DFT results

## Pca2_1 HfO2 (100) slab in vacuum (6 cation layers), polar axis c, at -3% biaxial strain, bare
r2SCAN on r2SCAN+rVV10 geometries results
remark: not checked against measurements
surface energy σ (mean of both faces, relative to the equally strained crystal): 1.75 J m-2
E − E_bulk(monoclinic P21/c, unstrained): 591.5 meV per cation
bulk energy difference ΔE (equally strained parent crystal minus unstrained monoclinic P21/c): 159.0 meV per cation
magnitude of the vacuum-level step across the film: 0.00 eV

## freestanding Hf0.5Zr0.5O2 membrane with (-111) faces and 5 cation layers, derived from the monoclinic P21/c polymorph, Hf and Zr in alternate planes, at +1.5% biaxial strain, bare
PBEsol on r2SCAN+rVV10 geometries results
remark: not checked against measurements
surface energy σ (mean of both faces, relative to the equally strained crystal): 1.18 J m-2
E − E_bulk(monoclinic P21/c, unstrained): 356.5 meV per cation
bulk energy difference ΔE (equally strained parent crystal minus unstrained monoclinic P21/c): 21.7 meV per cation
magnitude of the vacuum-level step across the film: 0.02 eV

## a free-standing (111) film of 4 cation layers cut from polar orthorhombic (Pca21) ZrO2, polar axis c, with 1 × (F⁻ added on the positive face and O replaced by F on the negative face) per 46 Å² cell
PBEsol on r2SCAN+rVV10 geometries results
remark: not checked against measurements
surface energy σ (mean of both faces, relative to the crystal and free HF and H2O at 0 K): 0.77 J m-2
E_rel w.r.t. bulk monoclinic P21/c, HF(g) and H2O(g) at 0 K: 327.8 meV per cation
energy of the parent bulk crystal relative to the bulk monoclinic (P21/c) phase: 52.3 meV per cation
energy change relative to the clean slab per surface charge pair added, with HF uptake and H2O release (negative if favourable): -2.798 eV
vacuum level of the positively polarized surface relative to the negatively polarized surface: 0.27 eV